Simulation summary

crystal & symmetry & case & functional & remark & result \\
\hline
BeAlGe$_2$AsTe & P3m1 & - & r²SCAN+rVV10 & - & theoretical density 4.67 g cm⁻³; formation energy ΔE$_{cp}$ relative to the most competing phases 81 meV/atom; crystal binding energy relative to isolated atoms 3.83 eV/atom \\
Y9RhTe8 & R-3 & (2-1-16) surface & r2SCAN & on (2−1−16), with the saddle 0.08 eV below the gas & r²SCAN barrier height E$_b$ for dissociative chemisorption of gaseous H$_2$ 0 eV \\